First-principles data

- orthorhombic Cr2Co4P3 [Pnma, no. 62]: r²SCAN+DMFT at 600 K with a fixed double counting, paramagnetic energy gap from paramagnetic DMFT 0.0 eV, instantaneous local moment from dynamical mean-field theory 2.76 Bohr magnetons, long-lived local magnetic moment (DMFT) 2.07 Bohr magnetons
- Cr3GeC [Cmcm], double counting: fixed, bands: r2scan, kelvin: 600: r²SCAN+DMFT at 600 K with a fixed double counting, paramagnetic energy gap from paramagnetic DMFT 0.0 eV, maximum persistent local magnetic moment along one axis in the paramagnetic state (DMFT) 0.98 Bohr magnetons, maximum instantaneous local moment along a single axis (DMFT) 2.21 Bohr magnetons
- cubic FePtAl2 [Fm-3m, no. 225], double counting: fixed, bands: pbesol, kelvin: 600: PBEsol+DMFT at 600 K with a fixed double counting, paramagnetic energy gap from paramagnetic DMFT 0.0 eV, effective mass enhancement from dynamical mean-field theory 2.00, DMFT-calculated electronic heat capacity coefficient per f.u. 7.6 mJ/(mol K²), maximum persistent local magnetic moment along one axis in the paramagnetic state (DMFT) 0.60 Bohr magnetons, maximum instantaneous local moment along a single axis (DMFT) 1.71 Bohr magnetons
- hexagonal Sc2MnCo3 [P63/mmc, no. 194], double counting: fixed, bands: pbesol, kelvin: 600: PBEsol+DMFT at 600 K with a fixed double counting, paramagnetic energy gap from paramagnetic DMFT 0.0 eV, long-lived local magnetic moment (DMFT) 2.11 Bohr magnetons, instantaneous local moment from dynamical mean-field theory 2.79 Bohr magnetons
- cubic Hf2MnCo [Fm-3m, no. 225], double counting: fixed, bands: pbesol, kelvin: 600: PBEsol+DMFT at 600 K with a fixed double counting, paramagnetic energy gap from paramagnetic DMFT 0.0 eV, effective mass enhancement from dynamical mean-field theory 1.52, DMFT-calculated electronic heat capacity coefficient per f.u. 8.3 mJ/(mol K²), long-lived local magnetic moment (DMFT) 0.31 Bohr magnetons, maximum instantaneous local moment along a single axis (DMFT) 1.78 Bohr magnetons
- monoclinic Ca3Fe2Pd2As4 [C2/m, no. 12], double counting: fixed, bands: r2scan, kelvin: 600: r²SCAN+DMFT at 600 K with a fixed double counting, paramagnetic energy gap from paramagnetic DMFT 0.0 eV, maximum persistent local magnetic moment along one axis in the paramagnetic state (DMFT) 2.16 Bohr magnetons, maximum instantaneous local moment along a single axis (DMFT) 2.55 Bohr magnetons
- cubic VSe2 [Pa-3, no. 205], double counting: following, bands: r2scan, kelvin: 600: r²SCAN+DMFT at 600 K, paramagnetic energy gap from paramagnetic DMFT 1.4 eV, maximum persistent local magnetic moment along one axis in the paramagnetic state (DMFT) 2.96 Bohr magnetons, maximum instantaneous local moment along a single axis (DMFT) 3.12 Bohr magnetons
- hexagonal CoNiPd2 [P-6m2, no. 187], double counting: fixed, bands: r2scan, kelvin: 600: r²SCAN+DMFT at 600 K with a fixed double counting, paramagnetic energy gap from paramagnetic DMFT 0.0 eV
- tetragonal Ba8Mo8O23 [I4/mmm, no. 139], double counting: following, bands: pbesol, kelvin: 600: PBEsol+DMFT at 600 K, paramagnetic energy gap from paramagnetic DMFT 0.0 eV, effective mass enhancement from dynamical mean-field theory 2.40, DMFT-calculated electronic heat capacity coefficient per f.u. 138.1 mJ/(mol K²), maximum persistent local magnetic moment along one axis in the paramagnetic state (DMFT) 1.59 Bohr magnetons, maximum instantaneous local moment along a single axis (DMFT) 2.27 Bohr magnetons
- orthorhombic NaYV2O6 [Pmn21, no. 31], double counting: following, bands: r2scan, kelvin: 600: r²SCAN+DMFT at 600 K, paramagnetic energy gap from paramagnetic DMFT 0.0 eV, maximum persistent local magnetic moment along one axis in the paramagnetic state (DMFT) 0.50 Bohr magnetons, maximum instantaneous local moment along a single axis (DMFT) 1.56 Bohr magnetons
- orthorhombic K3SrRhNb3O12 [Amm2, no. 38], double counting: following, bands: r2scan, kelvin: 600: r²SCAN+DMFT at 600 K, paramagnetic energy gap from paramagnetic DMFT 0.0 eV, effective mass enhancement from dynamical mean-field theory 1.39, DMFT-calculated electronic heat capacity coefficient per f.u. 10.2 mJ/(mol K²), maximum persistent local magnetic moment along one axis in the paramagnetic state (DMFT) 0.33 Bohr magnetons, maximum instantaneous local moment along a single axis (DMFT) 1.34 Bohr magnetons
- hexagonal CoNiPd6Si4 [P-62m, no. 189], double counting: fixed, bands: pbesol, kelvin: 600: PBEsol+DMFT at 600 K with a fixed double counting, paramagnetic energy gap from paramagnetic DMFT 0.0 eV, effective mass enhancement from dynamical mean-field theory 1.30, DMFT-calculated electronic heat capacity coefficient per f.u. 15.0 mJ/(mol K²), maximum persistent local magnetic moment along one axis in the paramagnetic state (DMFT) 0.37 Bohr magnetons, maximum instantaneous local moment along a single axis (DMFT) 1.41 Bohr magnetons
- tetragonal ErCrCoSi2 [P4/mmm, no. 123]: PBEsol+DMFT at 600 K with a fixed double counting, paramagnetic (remark: 4f levels left out; 4f moments left out) energy gap from paramagnetic DMFT 0.0 eV, effective mass enhancement from dynamical mean-field theory 3.02, DMFT-calculated electronic heat capacity coefficient per f.u. 44.1 mJ/(mol K²), instantaneous local moment from dynamical mean-field theory 2.7 Bohr magnetons, long-lived local magnetic moment (DMFT) 1.87 Bohr magnetons
- LiPd7 [Fm-3m], double counting: fixed, bands: r2scan, kelvin: 600: r²SCAN+DMFT at 600 K with a fixed double counting, paramagnetic energy gap from paramagnetic DMFT 0.0 eV, effective mass enhancement from dynamical mean-field theory 1.20, DMFT-calculated electronic heat capacity coefficient per f.u. 32.5 mJ/(mol K²), maximum persistent local magnetic moment along one axis in the paramagnetic state (DMFT) 0.10 Bohr magnetons, maximum instantaneous local moment along a single axis (DMFT) 0.66 Bohr magnetons
- cubic Co2Pd6B [Fm-3m, no. 225], double counting: fixed, bands: pbesol, kelvin: 600: PBEsol+DMFT at 600 K with a fixed double counting, paramagnetic energy gap from paramagnetic DMFT 0.0 eV, maximum persistent local magnetic moment along one axis in the paramagnetic state (DMFT) 1.90 Bohr magnetons, maximum instantaneous local moment along a single axis (DMFT) 2.04 Bohr magnetons
- cubic Mn3CdN [Pm-3m, no. 221], double counting: fixed, kelvin: 600: r²SCAN+DMFT at 600 K with a fixed double counting, paramagnetic energy gap from paramagnetic DMFT 0.0 eV, maximum instantaneous local moment along a single axis (DMFT) 3.29 Bohr magnetons
- orthorhombic TiRhBi3 [Cmmm, no. 65], double counting: fixed, kelvin: 600: PBEsol+DMFT at 600 K with a fixed double counting, paramagnetic energy gap from paramagnetic DMFT 0.0 eV, effective mass enhancement from dynamical mean-field theory 1.20, DMFT-calculated electronic heat capacity coefficient per f.u. 10.9 mJ/(mol K²), maximum persistent local magnetic moment along one axis in the paramagnetic state (DMFT) 0.40 Bohr magnetons, maximum instantaneous local moment along a single axis (DMFT) 1.64 Bohr magnetons
- cubic Ru2CrGa [Fm-3m, no. 225], double counting: fixed, kelvin: 600: PBEsol+DMFT at 600 K with a fixed double counting, paramagnetic energy gap from paramagnetic DMFT 0.0 eV, effective mass enhancement from dynamical mean-field theory 2.40, DMFT-calculated electronic heat capacity coefficient per f.u. 19.7 mJ/(mol K²), long-lived local magnetic moment (DMFT) 1.50 Bohr magnetons, instantaneous local moment from dynamical mean-field theory 2.38 Bohr magnetons
- hexagonal KV4S8 [P-6m2, no. 187], double counting: fixed, bands: pbesol, kelvin: 600: PBEsol+DMFT at 600 K with a fixed double counting, paramagnetic energy gap from paramagnetic DMFT 0.0 eV, effective mass enhancement from dynamical mean-field theory 1.59, DMFT-calculated electronic heat capacity coefficient per f.u. 41.6 mJ/(mol K²), maximum persistent local magnetic moment along one axis in the paramagnetic state (DMFT) 0.56 Bohr magnetons, maximum instantaneous local moment along a single axis (DMFT) 1.85 Bohr magnetons
- tetragonal Co4Pd6Pt4Be [I4/mmm, no. 139], double counting: fixed, bands: pbesol, kelvin: 600: PBEsol+DMFT at 600 K with a fixed double counting, paramagnetic energy gap from paramagnetic DMFT 0.0 eV, effective mass enhancement from dynamical mean-field theory 2.76, DMFT-calculated electronic heat capacity coefficient per f.u. 240.2 mJ/(mol K²), maximum persistent local magnetic moment along one axis in the paramagnetic state (DMFT) 1.31 Bohr magnetons, maximum instantaneous local moment along a single axis (DMFT) 1.82 Bohr magnetons
- cubic Ti3CrRu8GaGe3 [Pm-3m, no. 221], double counting: fixed, bands: r2scan, kelvin: 600: r²SCAN+DMFT at 600 K with a fixed double counting, paramagnetic energy gap from paramagnetic DMFT 0.0 eV, maximum persistent local magnetic moment along one axis in the paramagnetic state (DMFT) 1.92 Bohr magnetons
- trigonal TiFe3Ga2 [P-3m1, no. 164], double counting: fixed, bands: r2scan, kelvin: 600: r²SCAN+DMFT at 600 K with a fixed double counting, paramagnetic energy gap from paramagnetic DMFT 0.0 eV, maximum persistent local magnetic moment along one axis in the paramagnetic state (DMFT) 0.88 Bohr magnetons, maximum instantaneous local moment along a single axis (DMFT) 1.94 Bohr magnetons
- triclinic MnSn3 [P-1, no. 2]: PBEsol+DMFT at 600 K with a fixed double counting, paramagnetic energy gap from paramagnetic DMFT 0.0 eV, maximum instantaneous local moment along a single axis (DMFT) 3.40 Bohr magnetons, maximum persistent local magnetic moment along one axis in the paramagnetic state (DMFT) 3.18 Bohr magnetons
- monoclinic Co3Se4 [C2/m, no. 12], j: 0.78, double counting: fixed, bands: r2scan, kelvin: 600: r²SCAN+DMFT at 600 K with J = 0.78 eV and a fixed double counting, paramagnetic energy gap from paramagnetic DMFT 0.0 eV, maximum persistent local magnetic moment along one axis in the paramagnetic state (DMFT) 0.77 Bohr magnetons, maximum instantaneous local moment along a single axis (DMFT) 1.49 Bohr magnetons